DFT results

diamond cubic Si (No. 227), C–Au defect pair (C_Si–Au_Si), charge -1, spin 1, about C3v symmetry, nucleus: Si with 4 Si at 2.35 to 2.38 Å, 5.51 Å from the atom with the most spin, mean of 3 alike; r2SCAN on HSE06 geometries; spin density integrated over the atom's Voronoi cell: 0.008 electrons